Formula; Symmetry; Method; Result
PdRh2Te6; C2/m; r²SCAN+rVV10; "elastic tensor component C11 173 GPa; elastic tensor component C12 60.2 GPa; elastic tensor component C13 65.1 GPa; elastic tensor component C22 145 GPa; elastic tensor component C23 53.7 GPa; elastic tensor component C33 93.1 GPa"
C15H12N6OPbS2; P-1; r²SCAN+rVV10; "elastic tensor component C44 13.9 GPa; elastic tensor component C55 8.1 GPa; elastic tensor component C66 4.5 GPa; elastic tensor component C14 -0.2 GPa; elastic tensor component C15 -1.1 GPa; elastic tensor component C16 4.3 GPa"
Ni5Ir4; I4/mmm; r2SCAN meta-GGA; "elastic tensor component C11 460 GPa; elastic tensor component C12 108 GPa; elastic tensor component C13 199 GPa; elastic tensor component C33 433 GPa; elastic tensor component C44 164 GPa; elastic tensor component C66 79.3 GPa"
iridium dinitride; P21/c; r2SCAN meta-GGA; "elastic tensor component C11 798 GPa; elastic tensor component C12 138 GPa; elastic tensor component C13 181 GPa; elastic tensor component C22 868 GPa; elastic tensor component C23 121 GPa; elastic tensor component C33 780 GPa"
Y4BiAs2Te; P2/m; r²SCAN+rVV10; elastic tensor component C46 20.1 GPa
Y2Se; P-3m1; r²SCAN+rVV10; "elastic tensor component C11 115 GPa; elastic tensor component C12 27.1 GPa; elastic tensor component C13 38.0 GPa; elastic tensor component C33 128 GPa; elastic tensor component C44 40.3 GPa; elastic tensor component C14 -18.5 GPa"
Fe2Co; Cmcm; r2SCAN meta-GGA; "elastic tensor component C44 73.1 GPa; elastic tensor component C55 149 GPa; elastic tensor component C66 126 GPa"
SrInAl; C2/m; r2SCAN meta-GGA; elastic tensor component C46 2.7 GPa
InBi2; P6/mmm; r²SCAN+rVV10; "elastic tensor component C11 62.7 GPa; elastic tensor component C12 58.5 GPa; elastic tensor component C13 25.3 GPa; elastic tensor component C33 90.8 GPa; elastic tensor component C44 9.0 GPa"
BaPtSb2; Cmcm; r²SCAN+rVV10; "elastic tensor component C44 25.5 GPa; elastic tensor component C55 29.7 GPa; elastic tensor component C66 35.5 GPa"
NbV2Se4; C2/m; r2SCAN meta-GGA; "elastic tensor component C44 53.7 GPa; elastic tensor component C55 54.7 GPa; elastic tensor component C66 57.4 GPa; elastic tensor component C15 -0.8 GPa; elastic tensor component C25 11.6 GPa; elastic tensor component C35 21.6 GPa"
Mg16AuAl12; Cm; r2SCAN meta-GGA; elastic tensor component C46 -2.1 GPa